{"formula": "Σ39 (752)[-111] symmetric tilt grain boundary in diamond-cubic Si", "xc": "DFT (PBEsol)", "remark": "not checked against measurements", "work of separation [J/m^2]": 2.65}
{"formula": "the Σ3 (110) twist grain boundary in fluorite NiSi2", "xc": "DFT (PBEsol)", "remark": "not checked against measurements", "work of separation [J/m^2]": 2.12}
{"formula": "the hcp Ru(0001) / 7 S atoms per nm² / hcp Ru(0001) junction", "case": "listed from the bottom up, close-packed rows parallel", "xc": "r2SCAN meta-GGA", "remark": "this method missed its lab check; an idealized interface; the parted faces rebuild; a lower structure may exist", "separation energy per unit area at the weakest plane [J/m^2]": 2.93}
{"formula": "CsCl-type RuAl(110)/7.9 C atoms per nm²/CsCl-type RuAl(110) junction", "case": "stack given from the bottom upwards, close-packed rows aligned", "xc": "DFT (PBEsol)", "remark": "the same calculation in r2SCAN missed its lab check; an idealized interface; a lower structure may exist", "separation energy per unit area at the weakest plane [J/m^2]": 4.43}
{"formula": "C54 TiSi2(001)/TiSi2(001) interface with 3.4 O atoms/nm²", "case": "bottom-to-top sequence, in-plane close-packed directions aligned, indexed with a < b < c", "xc": "DFT (PBEsol)", "remark": "the same calculation in r2SCAN missed its lab check; an idealized interface; the parted faces rebuild", "separation energy per unit area at the weakest plane [J/m^2]": 2.99}
{"formula": "the Σ7 (321)[-111] symmetric tilt grain boundary in fcc Au", "xc": "r2SCAN meta-GGA", "remark": "not checked against measurements", "work of separation [J/m^2]": 1.75}
{"formula": "(20-25)[1-210] symmetric tilt grain boundary in hcp Zr", "xc": "r2SCAN meta-GGA", "remark": "not checked against measurements; r2SCAN puts another bulk phase lower; the work of separation may be too high; may depend on the cell's size", "work of separation [J/m^2]": 3.17}
{"formula": "Σ9 (552)/(-1-12)[1-10] asymmetric tilt grain boundary in bcc Fe", "xc": "r2SCAN meta-GGA", "remark": "not checked against measurements; r2SCAN probably overstates its magnetism", "work of separation [J/m^2]": 3.99}